DFT results

crystal, space group, case, method, result
half-Heusler AsCdNa, -, "(110)-oriented surface, thickness t = 18.4 Å", SCAN+rVV10, E_vac − E_CBM 3.54 eV
MoN8W7, P2, "neutral vacant W site (site 3 of 4), relative to the pure elements, supercell of 32 atoms", DFT (PBEsol), defect formation energy -2.09 eV
Fe13Ge3, Pm-3m, -, PBEsol+DMFT, largest paramagnetic-state d-shell local moment at long times 2.422 Bohr magnetons; maximum short-time (τ = 0) d-shell moment 2.651 Bohr magnetons
CaPtRuSi2, I-4m2, "Al dopant on a Si site, on 1 of 10 sublattice sites", r2SCAN meta-GGA, substitution energy 0.44 eV